| Crystal | Case | Method | Remark | Shortest bond from adsorbate Mo to surface Ru [Å] |
|---|---|---|---|---|
| MoO2Cl2(ads) on clean Ru(10-10) | adsorbed as the whole molecule, 1.09 per square nanometre | rev-vdW-DF2 | at best metastable, as a reacted form is lower in r2SCAN+rVV10 | 2.55 |